Ca4Ni4CrO3(PO4)(P2O7)3 in P1 was studied in r2SCAN+U (remark: the magnetic order is undecided), where its net moment equals 0.07 μB/atom.

Within r²SCAN, the (100) MgB2C2 surface in Pnnm (remark: on (100), C next to Mg, H to C) is found to have an energy of CH4's fragments side by side in r2SCAN of -0.52 eV.